Compound & Case & Method & Remark & Result \\
\hline
bare α-Al$_2$O$_3$(0001) treated so that O is replaced by 2 F (7.3 per nm²) & recoil ejection of AlF from the surface, collective outward-normal kick to AlF, 1 Al-O and 2 Al-F surface bonds, Al 0.88 Å below the highest atom, 1.37 nm² cell, 0 K & r2SCAN molecular dynamics & not checked against measurements; the threshold for a recoil of one of its atoms alone could be quite different & minimum recoil energy for the Al to leave as AlF$_3$ 8.30 eV \\
GaN(0001) carrying 3 F per 4 outermost Ga & recoil ejection of F from the surface, F recoil perpendicular to and away from the surface, site 0.50 Å below the outermost atom, 2 F–Ga surface bonds, cell area 1.05 nm², 0 K & r2SCAN molecular dynamics & not checked against measurements; the fragment may still share charge with the slab where its flight was stopped & recoil energy at the ejection threshold 6.16 eV; ratio of threshold recoil energy to frozen-atom removal energy 1.04 \\
reconstructed bare monoclinic HfO$_2$(001) with O then replaced by 2 Br at 0.9 per nm² & recoil ejection of Br from the surface, topmost Br, bonded to 1 surface Hf atom, initial velocity along the outward normal, 1.06 nm² supercell, T = 0 K & r2SCAN molecular dynamics & not checked against measurements; the fragment may still share charge with the slab where its flight was stopped & recoil energy at the ejection threshold 5.92 eV; ratio of threshold recoil energy to frozen-atom removal energy 1.16 \\
amorphous InGaZnO$_4$ after 0.9 per nm² O-to-2 F replacements on the bare surface & recoil ejection of F from the surface, kick along the outward normal to the F atom, which has 1 F-In and 1 F-Ga bonds to the surface and is outermost, 1.16 nm² cell at 0 K & r2SCAN molecular dynamics & not checked against measurements; a learned potential made the glass & recoil energy at the ejection threshold 6.35 eV; ratio of threshold recoil energy to frozen-atom removal energy 1.10 \\
hydrogen-terminated silicon (100)-(2×1) with singly capped dimer atoms and 3.4 × 10¹⁴ cm⁻² of bromine in place of hydrogen & recoil ejection of SiBr from the surface, surface-normal impulse toward the vacuum on all of SiBr, linked to the slab by 3 Si–Si bonds, its Si located 2.07 Å below the uppermost atom, 1.18 nm² cell at 0 K & r2SCAN molecular dynamics & this method missed its lab check on differences between elements' cohesive energies; a weaker kick already tears the group apart; the threshold for a recoil of one of its atoms alone could be quite different & recoil energy at the ejection threshold 18.5 eV; ratio of threshold recoil energy to frozen-atom removal energy 2.89 \\
β-Si$_3$N$_4$(10$\bar{1}$0) (bare, then 2 N exchanged for 3 O, 0.8/nm²) & recoil ejection of SiO from the surface, whole-group outward normal kick of SiO (shared ligands counted), surface bonds 3 Si-N + 1 O-Si, Si depth 1.21 Å below the highest atom, 1.32 nm² cell at 0 K & r2SCAN molecular dynamics & not checked against measurements; the threshold for a recoil of one of its atoms alone could be quite different & recoil energy at the ejection threshold 14.2 eV; ratio of threshold recoil energy to frozen-atom removal energy 1.18 \\
clean Al(111) surface after addition of 29.0 F/nm² & recoil ejection of F from the surface, F recoil perpendicular to and away from the surface, outermost site, 2 F–Al surface bonds, cell area 0.83 nm², 0 K & r2SCAN molecular dynamics & this method missed its lab check on differences between elements' cohesive energies; the fragment may still share charge with the slab where its flight was stopped & recoil energy at the ejection threshold 10.3 eV; ratio of threshold recoil energy to frozen-atom removal energy 1.30 \\
(100)-oriented Si$_{0.5}$Ge$_{0.5}$ (2×1 reconstruction, starting termination of one H per dimer atom, subsequent HF uptake of 3.3 nm⁻²) & recoil ejection of SiHF from the surface, surface-normal impulse toward the vacuum on all of SiHF, linked to the slab by 2 Si–Ge bonds, its Si located 3.13 Å below the uppermost atom, 1.22 nm² cell at 0 K & r2SCAN molecular dynamics & not checked against measurements; the threshold for a recoil of one of its atoms alone could be quite different & recoil energy at the ejection threshold 5.34 eV; ratio of threshold recoil energy to frozen-atom removal energy 1.28 \\
initially bare Ge(100), with buckled dimers (p(2×2)), then modified (added Cl: 4.7 per nm²) & recoil ejection of Cl from the surface, kick along the outward normal to the Cl atom, which has 1 Cl-Ge bond to the surface and is outermost, 1.28 nm² cell at 0 K & r2SCAN molecular dynamics & this method missed its lab check on differences between elements' cohesive energies & recoil energy at the ejection threshold 3.97 eV; ratio of threshold recoil energy to frozen-atom removal energy 1.12 \\
bare C54-TiSi2(001) & recoil ejection of Si from the surface, kick along the outward normal to the Si atom, which has 4 Si-Ti and 3 Si-Si bonds to the surface and is outermost, 1.57 nm² cell at 0 K & r2SCAN molecular dynamics & not checked against measurements & recoil energy at the ejection threshold 5.79 eV; ratio of threshold recoil energy to frozen-atom removal energy 1.07 \\
initially bare TiN(100), then modified (N replaced by 3 Cl: 2.8 per nm²) & recoil ejection of TiCl from the surface, kick along the outward normal to the group TiCl as a whole with ligands that it shared with its neighbours, which has 1 Ti-N, 3 Ti-Cl and 1 Cl-Ti bonds to the surface and whose Ti lies 0.48 Å below the highest atom, 0.71 nm² cell at 0 K & r2SCAN molecular dynamics & not checked against measurements; the threshold for a recoil of one of its atoms alone could be quite different & recoil energy at the ejection threshold 10.3 eV; ratio of threshold recoil energy to frozen-atom removal energy 1.33 \\
clean Mo(110) surface after addition of 1.2 S/nm² & recoil ejection of MoS from the surface, kick along the outward normal to the group MoS as a whole with ligands that it shared with its neighbours, which has 10 Mo-Mo and 3 S-Mo bonds to the surface and whose Mo lies 1.66 Å below the highest atom, 0.84 nm² cell at 0 K & r2SCAN molecular dynamics & this method missed its lab check on differences between elements' cohesive energies; the threshold for a recoil of one of its atoms alone could be quite different & threshold recoil energy (at which the Mo leaves as Mo) 10.6 eV \\
pristine Cu(110) & recoil ejection of Cu from the surface, outermost Cu with 7 Cu–Cu bonds to the surface, kicked 50° from the outward normal at a random open azimuth, 0.72 nm² cell, 0 K & r2SCAN molecular dynamics & this method missed its lab check on differences between elements' cohesive energies; may be off, as the trajectory didn't conserve energy well; it passes close to another atom; a weaker kick sends it skimming sideways, and might free it in the end & recoil energy at the ejection threshold 10.9 eV; ratio of threshold recoil energy to frozen-atom removal energy 2.56 \\
fluorinated MgO(111), with 13.1 bridging F per nm² & recoil ejection of O from the surface, O recoil perpendicular to and away from the surface, site 2.18 Å below the outermost atom, 6 O–Mg surface bonds, cell area 0.91 nm², 0 K & r2SCAN molecular dynamics & not checked against measurements; it probably has to squeeze past another atom & recoil energy at the ejection threshold 22.3 eV; ratio of threshold recoil energy to frozen-atom removal energy 2.18 \\
m-ZrO$_2$($\bar{1}$11) (bare, then O exchanged for 2 F, 0.8/nm²) & recoil ejection of ZrF from the surface, outward-normal kick to the whole ZrF group incl. shared ligands, 5 Zr-O, 1 Zr-F and 1 F-Zr bonds to the surface, Zr 1.15 Å below the highest atom, 1.33 nm² cell, 0 K & r2SCAN molecular dynamics & not checked against measurements; may be off, as the trajectory didn't conserve energy well; a weaker kick sends it skimming sideways, and might free it in the end; the threshold for a recoil of one of its atoms alone could be quite different & minimum recoil energy for the Zr to leave as ZrF$_2$O 20.4 eV \\
(101) surface of α-cristobalite SiO$_2$ bearing 4.9 single silanols per nm², with 2.5 HCl per nm² added & recoil ejection of H3O from the surface, outward-normal kick to the whole H$_3$O, not covalently bound, O 0.99 Å below the topmost atom, 1.63 nm² surface cell at 0 K & r2SCAN molecular dynamics & not checked against measurements; it's an ion on the surface but leaves neutral, so this includes moving an electron; may be off, as the trajectory didn't conserve energy well; the threshold for a recoil of one of its atoms alone could be quite different & minimum recoil energy for the O to leave as OH$_2$(ClH) 1.63 eV \\